Q: What does PBEsol give for LaY2Cu2Al7 (C2/m)?
A: The density of states within about 0.4 eV of the Fermi energy is 0.410 states/eV per atom.

Task: estimate the r2SCAN result for ErCo2Si2 (I4/mmm).
Answer: density of states within about 0.4 eV of the Fermi energy 0.629 states/eV per atom, spin polarization around the Fermi energy -23.99 % and maximum local spin moment 2.913 μ_B

Q: What does PBEsol+D3(BJ) give for AgTeCl3F3 (Fmm2)?
A: The density of states within about 0.4 eV of the Fermi energy is 0.167 states/eV per atom.

Task: estimate the WC result for phosphorus replacing copper (P_Cu) in distrontium copper trioxide (Immm) (substituted fraction x = 1/5).
Answer: density of states within about 0.4 eV of the Fermi energy 0.123 states/eV per atom

Q: What does HSE06 give for Mg4Ni3Cu (C2/m)?
A: The density of states within about 0.4 eV of the Fermi energy is 0.385 states/eV per atom.

Q: What does HSE06 give for Ba2Al3 (P-1)?
A: The density of states within about 0.4 eV of the Fermi energy is 0.475 states/eV per atom.

Task: estimate the HSE06 result for Al substituting for Ga (5-fold site) in CaPt4Ga6 (P-6m2) (1 in 18).
Answer: density of states within about 0.4 eV of the Fermi energy 0.308 states/eV per atom

Q: What does PBEsol give for Ga substituting for Co in Pb2CoWO6 (C2/m) (1 in 4) (remark: not the ground state)?
A: The density of states within about 0.4 eV of the Fermi energy is 0.242 states/eV per atom, the spin polarization around the Fermi energy is -95.74 %, the net spin magnetisation per cell is 8 μ_B and the maximum local spin moment is 2.439 μ_B.

Q: What does r2SCAN+SOC give for cadmium replacing zinc (Cd_Zn) (next to 1 Ni and 2 Zn) in La2NiZn3 (Pmm2) (substituted fraction x = 1/12)?
A: The density of states within about 0.4 eV of the Fermi energy is 0.783 states/eV per atom.

Q: What does HSE06 give for Ta2Si (Pnma)?
A: The density of states within about 0.4 eV of the Fermi energy is 0.288 states/eV per atom.

Task: estimate the r2SCAN result for ordered Hf0.5Zr0.5Ag (Cmm2).
Answer: density of states within about 0.4 eV of the Fermi energy 0.503 states/eV per atom, shear modulus (VRH average) 53.32 GPa, Young's modulus E in the Hill approximation 139.4 GPa, VRH Poisson's ratio 0.308, v_L (polycrystal) 4.327 km/s and transverse wave speed c_T in a polycrystalline solid 2.280 km/s

Task: estimate the LDA result for neutral calcium on the lanthanum site (Ca_La) (site 1 of 2) in CaLa3Te4 (Cmmm) (32 atoms/cell).
Answer: density of states within about 0.4 eV of the Fermi energy 0.438 states/eV per atom